DFT results

When the (101) surface of HfZr5N3 (space group C2/m) is calculated with r2SCAN, the surface energy is 2.13 J/m2.
When the (332) surface plane of tetragonal Zr₄PdGa (space group No. 124) is calculated with r2SCAN, the surface energy is 1.79 J/m2.
When the (101̄0) surface plane of hexagonal Zr₂Fe₃Ge (space group No. 194) is calculated with r2SCAN, the surface energy is 2.24 J/m2.
We ran r2SCAN on the (101̄) surface plane of monoclinic ScZr₅N₆ (space group No. 12) and found that its surface energy is 1.59 J/m2.